Simulation summary

a collision-limit estimate on ωB97M-V//PBE0-D3(BJ) run on gas-phase reaction SbH2Cl → SbH2 + Cl (remark: not checked against measurements) finished: common logarithm of an upper bound on the high-pressure-limit rate constant in s⁻¹ at 200 °C = -18.7, common logarithm of an upper bound on the high-pressure-limit rate constant in s⁻¹ at 300 °C = -12.6, common logarithm of an upper bound on the high-pressure-limit rate constant in s⁻¹ at 400 °C = -8.4
scalar-relativistic LDA run on isolated Zr⁰–Bi⁰ atom pair, lowest electronic state found, relative to the separate atoms (remark: not checked against measurements; lacks spin-orbit coupling, which matters here) finished: interaction energy at a separation of 1.8 Å = 9.896 eV, interaction energy at a separation of 2 Å = 1.709 eV, interaction energy at a separation of 2.2 Å = -2.181 eV, interaction energy at a separation of 2.4 Å = -3.673 eV
optB88-vdW//rev-vdW-DF2 run on elementary step CFCOH* + * → CFCO* + H* on Cu(111) (remark: not checked against measurements) finished: ΔEr (each adsorbed species calculated separately) = 0.43 eV
B3LYP-D4/C-PCM with 12 explicit outer waters run on Fe(NH₃)₅(H₂O)²⁺ (aq), octahedral, quintet finished: average Fe–N distance for coordinated ammonia = 2.225 Å, average Fe–O distance to the coordinated water molecules = 2.276 Å, number of hydrogen bonds donated to outer-sphere water molecules = 7, number of H-bonds accepted by the solute from the outer waters = 1
HISS + transition-state theory with r2SCAN prefactors run on interstitial hydrogen in amorphous indium gallium zinc oxide (In:Ga:Zn = 1:3:6), 154-atom sample no. 7 (remark: a learned potential made the glass; the activation energy is too high, to judge by measurements) finished: Ea from an Arrhenius fit of the defect diffusivity over 100–400 °C, charge state +1 = 1.21 eV, log10 D0 (cm²/s), q = +1, 100–400 °C = -1.5
scalar-relativistic r2SCAN run on an isolated pair of neutral As and Ta atoms, lowest electronic state found, spin-unrestricted (remark: spin-contaminated, so the true ground state's may differ) finished: Nα − Nβ at R = 1.2 Å = 2, Nα − Nβ at R = 1.6 Å = 0.00, Nα − Nβ at R = 1.8 Å = 0.00, Nα − Nβ at R = 2 Å = 0.00
rev-vdW-DF2 run on elementary step PF₂* + * → PF* + F* on Rh(211) (remark: not checked against measurements) finished: ΔEr (each adsorbed species calculated separately) = -0.81 eV
HSE06 run on ordered Hf₀.₅Zr₀.₅O₂ (space group Pc), lanthanum substituting for hafnium, polar orthorhombic phase, Hf and Zr in alternate (001) planes, charge +2, spin 3/2, about C1 symmetry, nucleus: Hf with 7 O at 2.01 to 2.20 Å, 2.19 Å from the atom with the most spin (remark: a lower, rearranged state exists; the defect's images may have set the spin's place; the isotropic part lacks core polarization) finished: ¹⁷⁷Hf HFC principal value Aii (lowest in magnitude) = -10.2 MHz, principal component of A(¹⁷⁷Hf) with the second-largest magnitude = -10.4 MHz, largest-magnitude principal value of the ¹⁷⁷Hf hyperfine tensor = -11.1 MHz
TASK run on an N vacancy near the interface of Si3N4 on the polar faces of GaN, 5.3 Å into the amorphous Si3N4 from interface 2, the N face, (000-1), of GaN against Si3N4, at a site bonded to 3 Si (remark: one site in one model; includes a wider rearrangement of the stack; the defect moves or rebonds away from this site; not converged with the cell's size; the same calculation in HSE06 missed its lab check) finished: effective electron correlation energy, U_eff, of the defect in charge state +2 = -0.85 eV
optB88-vdW//rev-vdW-DF2 run on Ni/Ni(111), 0.85 nm² cell (remark: not checked against measurements; lies above a mixture of thinner and denser layers in rev-vdW-DF2) finished: E_f per adsorbate at 4.7 nm⁻² (average, referenced to bulk Ni) = 0.69 eV, E_f per adsorbate at 7.1 nm⁻² (average, referenced to bulk Ni) = 0.55 eV, E_f per adsorbate at 9.4 nm⁻² (average, referenced to bulk Ni) = 0.40 eV, E_f per adsorbate at 11.8 nm⁻² (average, referenced to bulk Ni) = 0.33 eV, E_f per adsorbate at 14.2 nm⁻² (average, referenced to bulk Ni) = 0.22 eV, E_f per adsorbate at 16.5 nm⁻² (average, referenced to bulk Ni) = 0.13 eV
DD-r2SCAN run on monoclinic HfO₂, technetium substituting for hafnium, net spin 2 μB at charge +1 and 3 μB at charge 0 (remark: the host also self-traps holes; such values missed their lab check) finished: vertical emission energy for radiative hole capture at charge state 0 = 0.78 eV, vertical photoionization energy for hole emission from charge state +1 = 3.76 eV
harmonic transition-state theory on r2SCAN+rVV10//rev-vdW-DF2 run on reaction AlH3(N(CH3)3)* → AlH2(N(CH3)3)* + H* on Al-terminated θ-CuAl2(001) precovered with 1.1 dmap per nm², 1.83 nm² cell, dmap: 1-dimethylamino-2-propoxide (remark: the same calculation in rev-vdW-DF2 missed its lab check on clean surfaces' barriers; the surface itself rearranges; may be too fast, as any rise to the separated fragments isn't counted) finished: log10 k_fwd (s⁻¹) at 200 °C = 6.0, log10 k_fwd (s⁻¹) at 300 °C = 7.4, log10 k_fwd (s⁻¹) at 400 °C = 8.3, log10 of the reactive sticking probability at 300 °C, assuming no blocking by the layer = 0.0